CaCuPtSi2 in I-4m2, +2.4% biaxial strain in the (001) plane | r²SCAN+SOC | D(E) averaged from about 0.2 eV below to about 0.2 eV above E<sub>F</sub> 0.406 states/eV per atom | strain energy 9.676 meV atom⁻¹ | mean in-plane stress σ<sub>∥</sub> (positive = tensile) 3.780 GPa
Rh<sub>4</sub>Mg<sub>3</sub>CaN<sub>4</sub> in I-42m | DFT (r2SCAN) | V/N 13.9 A^3/atom